Simulation summary

## trigonal Al1 As1 Ga3 Sb3 (P3m1), -2% (0001) biaxial strain
r²SCAN results
strain normal to the (0001) plane: 0.787 %

## trigonal Ag2 Cu1 In2 Ni1 (P3m1), -1.5% (0001) biaxial strain
r²SCAN results
strain normal to the (0001) plane: 1.559 %